DFT results

## monoclinic ordered Ge0.75Si0.25S2 [Cc, no. 9]
r2SCAN+rVV10 results
lowest optical vibration at Γ: 33 cm⁻¹
highest vibration at Γ, with the longitudinal shift: 553 cm⁻¹
largest principal static permittivity: 6.9

## tetragonal Ag4 Mn3 O8 [P41212, no. 92]
r2SCAN+U results
bulk modulus: 127 GPa

## (OF2)(PF5)(F2) [P1]
r2SCAN+rVV10 results
volume: 14.2 Å³ per atom

## orthorhombic Cd1 Cs2 Sn1 Te4 [Fddd, no. 70], (012) surface plane
r2SCAN+rVV10 results
surface energy: 0.21 J/m²

## hexagonal B1 C5 K1 [P-6m2, no. 187]
G₀W₀@r2SCAN results
calculated least direct gap by G0W0 with spin-orbit coupling: 0.92 eV
calculated excess of the least direct gap over the band gap by G0W0 with spin-orbit coupling: 0.07 eV

## KFe2SbO6 [R-3], (0001) surface
r2SCAN+U results
ionization energy: 4.14 eV

## 6H-silicon carbide [P63mc, no. 186]
r²SCAN results
lattice thermal conductivity in its best direction at 300 K by the Boltzmann equation in r2SCAN: 420.67 W/(m K)

## SnGe3O8 [Cmmm]
r²SCAN results
magnetic moment: 0.00 μB per atom

## orthorhombic Al1 F4 N1 O1 [Pmmn, no. 59]
HSE06 results
calculated least direct gap: 4.56 eV

## orthorhombic Ba2 Bi2 Ca1 [Cmc21, no. 36], temperature: 300
r2SCAN+rVV10 results
lattice thermal conductivity along c at 300 K by the Boltzmann equation in r2SCAN: 0.99 W/(m K)

## tetragonal In1 N2 Zn1 [I-42d, no. 122]
r2SCAN+rVV10 results
density: 6.42 g/cm³
cohesive energy: 3.27 eV/atom
states at Fermi level: 0.607 per eV per atom

## trigonal C4 K3 S1 [P3m1, no. 156]
r2SCAN+rVV10 results
least plasma energy over polarisations: 0.00 eV
ratio of the second-greatest to the greatest of the three principal plasma energies: 1
share of sunlight that a flat surface absorbs: 62 %
transmittance of daylight through a film 10 nm thick: 97 %
plasmonic quality −ε1/ε2 at 1064 nm: 0.12
reflectance at 1064 nm: 73 %

## hexagonal Be2 C2 Nb1 [P63/mmc, no. 194]
r²SCAN results
magnetic moment: 0.00 μB per atom

## cubic silver fluoride (AgF) [Pm-3m, no. 221]
r2SCAN+rVV10 results
density: 8.16 g/cm³
energy above competing phases: -12 meV/atom
cohesive energy: 3.19 eV/atom
lab value: AgF (Fm-3m): density = 7.076 g/cm³ (293 K), cohesive energy = 571 kJ/mol (heats of formation)

## tetragonal B1 Cu1 S4 Sr1 [I4/mcm, no. 140]
r²SCAN results
density: 3.10 g/cm³
cohesive energy: 4.36 eV/atom

## monoclinic At6 Li3 Lu1 [C2/m, no. 12]
DD-r2SCANH with spin-orbit coupling results
calculated band gap: 3.48 eV

## CuIrO2 [R-3m], temperature: 300
HSE06 results
lattice thermal conductivity along c at 300 K by the Boltzmann equation in HSE06: 70.60 W/(m K)

## monoclinic Ca1 S3 Y2 [C2/m, no. 12]
r²SCAN results
volume: 21.6 Å³ per atom

## monoclinic Br8 Er1 Rb5 [C2/m, no. 12]
r2SCAN+rVV10 results
formation energy: -2.01 eV per atom

## K4Cu3O2(BO3) [P21/m], temperature: 300
r2SCAN+U results
lattice thermal conductivity along c at 300 K by the Boltzmann equation in r2SCAN+U: 0.95 W/(m K)

## tetragonal Nb2 Sn1 Ta1 [P42/mmc, no. 131]
r²SCAN results
shear modulus: 48 GPa
Young's modulus: 133 GPa

## monoclinic Cd1 I6 Zn2 [Pc, no. 7]
HSE06 results
calculated band gap: 3.99 eV

## trigonal Al1 C1 N1 Si1 [P3m1, no. 156], temperature: 300
r²SCAN results
lattice thermal conductivity in its best direction at 300 K by the Boltzmann equation in r2SCAN: 319.07 W/(m K)
mean lattice thermal conductivity with one isotope of each element at 300 K by the Boltzmann equation in r2SCAN: 295.93 W/(m K)
share of the heat-carrying phonons' scattering that is by four-phonon collisions at 300 K by the Boltzmann equation in r2SCAN: 1.5 %
free path beyond which half of the heat is carried at 300 K by the Boltzmann equation in r2SCAN: 408.7 nm
lattice thermal conductivity along a at 300 K by the Boltzmann equation in r2SCAN: 319.07 W/(m K)
lattice thermal conductivity along b at 300 K by the Boltzmann equation in r2SCAN: 319.07 W/(m K)

## rhombohedral beryllium phosphorus nitride (BeP2N4) [R-3, no. 148]
r²SCAN results
calculated band gap: 4.72 eV